Formula  Method  Remark  E_TS − E_IS, with the adsorbed reactant as initial state [eV]
H loss from adsorbed cyclopentadienyl to give cyclo[CCHCHCHCH]* and H* on Rh(211)  rev-vdW-DF2  this method missed its lab check  0.76